Simulation summary

When the potassium thallium lead iodide KTlPb₂I₆ in C2/m (superlattice with 2/2 periodicity) is calculated with r2SCAN meta-GGA, the mean distance from Tl to its 8 nearest neighbours is 3.703 Å and the mean distance from K to its 8 nearest neighbours is 3.729 Å.